[transition-state theory on optB88-vdW//r2SCAN+rVV10 (no better than guessing on published processes)] bare Mo(110) versus methylated amorphous SiO2 (a model of SiOCH), with 2.8 Si-CH3 and 1.4 OH per nm², initial uptake of MoO2Cl2 after the inhibitor (dimethylamino)trimethylsilane (100 Pa; a full layer wherever it stays), precursor supplied at 10 Pa (remark: r2SCAN+rVV10 missed its lab check on sticking probabilities; first steps on ideal surfaces, not a film's selectivity; one patch of a glass that a learned potential made; the slab may have a lower form; this approach missed its lab check on selectivity; uptake on Mo(110) may be too high): orders of magnitude by which uptake on Mo(110) is faster than on SiOCH at 250 °C = 8.8, orders of magnitude by which uptake on Mo(110) is faster than on SiOCH at 400 °C = 7.7, orders of magnitude by which uptake on Mo(110) is faster than on SiOCH at 550 °C = 7.0